Computed values

Compound; Case; Theory; Remark; Adsorption energy (negative if bound) [eV]
Ru(EtCp)2 adsorbed on fluorinated bixbyite Y2O3(111), with 3.1 bridging F per nm²; undissociated, 0.52 molecules/nm²; r²SCAN+rVV10; not checked against measurements; -1.32